First-principles data

- Sn3Ge9Si2 (space group P1), neutral V_Ge (site 4 of 9), 28-atom supercell, referenced to the pure elements: DFT (r2SCAN) defect formation energy 2.35 eV
- Ca6GeO8 (space group Fm-3m), neutral O interstitial, 30-atom cell, from the pure elements: hybrid DFT (HSE06) (remark: doubtful: it includes the strain energy of another functional's geometry) defect formation energy 0.64 eV
- SnPtS3Se (space group Cm), neutral Sn_Pt, 36-atom supercell, referenced to the pure elements: vdW-DF-cx (remark: doubtful: it includes the strain energy of another functional's geometry) defect formation energy -0.22 eV
- Pb3SnS2Se2 (space group Cmmm), neutral Se vacancy, 32-atom cell, from the pure elements: PET-OMat-S (machine-learned potential) defect formation energy 2.02 eV
- Ca3GaN (space group Pm-3m), neutral N vacancy, 35-atom cell, from the pure elements: PET-MAD-S 1.6 (machine-learned potential) defect formation energy 1.14 eV
- Al3As2Sb (space group P1), neutral V_Al (site 3 of 6), 24-atom supercell, referenced to the pure elements: DFT (r2SCAN) (remark: doubtful) defect formation energy 3.65 eV
- MgAu5Ag2 (space group C2/m), neutral Ag_Mg, 32-atom supercell, referenced to the pure elements: DFT (r2SCAN) defect formation energy 1.38 eV
- Ta2NbC3 (space group P-3m1), neutral V_Nb, 48-atom supercell, referenced to the pure elements: r2SCAN+SOC (remark: doubtful) defect formation energy 4.27 eV
- La4PdSn3 (space group Pmm2), neutral Sn vacancy (site 3 of 3), 32-atom cell, from the pure elements: DFT (r2SCAN) defect formation energy 2.21 eV
- Bi3O4Br (space group P4/mmm), neutral V_Bi (8-fold site), 32-atom supercell, referenced to the pure elements: DFT (r2SCAN) defect formation energy 6.19 eV
- BaUSi2O8 (space group Cmcm), neutral H_i, 24-atom supercell, referenced to the pure elements: DFT (PBEsol) defect formation energy 2.33 eV
- VIr8 (space group I4/mmm), neutral Vac_Ir (next to 10 Ir and 2 V), 27-atom supercell, V-rich conditions: PET-OMat-S (machine-learned potential) defect formation energy 2.13 eV
- ordered Mg0.75Hg0.25S (space group Cmmm), neutral S_Hg, 32-atom supercell, referenced to the pure elements: PET-OMAD-S (machine-learned potential) defect formation energy 1.59 eV
- Sr3Pd7Al2 (space group C2/m), neutral Al_Sr (16-fold site), 36-atom supercell, referenced to the pure elements: DFT (PBEsol) defect formation energy 1.24 eV
- La5Ag2In (space group I4/mcm), neutral La_i, 32-atom supercell, referenced to the pure elements: PET-OMAD-S (machine-learned potential) defect formation energy 0.52 eV
- TiWCN (space group P3), neutral W vacancy (next to 3 C and 3 N), 36-atom cell, from the pure elements: MACE-MPA-0 (machine-learned potential) defect formation energy 3.44 eV
- In3P2Sb (space group P3m1), neutral P-on-Sb antisite (site 1 of 2), 48-atom cell, from the pure elements: optPBE-vdW (remark: doubtful: it includes the strain energy of another functional's geometry) defect formation energy -0.70 eV
- TaW4S9Te (space group R3m), neutral F interstitial, 45-atom cell, from the pure elements: rVV10 (remark: doubtful: the cells may differ in a second way, such as a distortion that only some of them made, so their differences needn't come from the stated change) defect formation energy -0.91 eV
- LiYW2O8 (space group P2/c), neutral W_Y, 48-atom supercell, referenced to the pure elements: hybrid DFT (HSE06) (remark: doubtful: it includes the strain energy of another functional's geometry) defect formation energy 7.43 eV
- CoCrP2 (space group Pmc21), neutral V_Co, 32-atom supercell, referenced to the pure elements: MACE-MPA-0 (machine-learned potential) defect formation energy 1.56 eV
- Lu2Si2O7 (space group P41212), neutral V_O (site 2 of 4), 44-atom supercell, referenced to the pure elements: MS1 (remark: doubtful: the cell isn't fully relaxed) defect formation energy 6.21 eV
- Mo2IrRh5 (space group Amm2), neutral Rh_Ir, 32-atom supercell, referenced to the pure elements: hybrid DFT (HSE06) (remark: doubtful: it includes the strain energy of another functional's geometry) defect formation energy 0.16 eV
- LaZrTaN3 (space group P21/m), neutral La_Zr, 24-atom supercell, referenced to the pure elements: SevenNet-l3i5 (machine-learned potential) defect formation energy 1.29 eV
- Mg3Cd2Zn2O7 (space group Cm), neutral V_Mg (site 1 of 3), 42-atom supercell, referenced to the pure elements: MACE-MPA-0 (machine-learned potential) defect formation energy 6.64 eV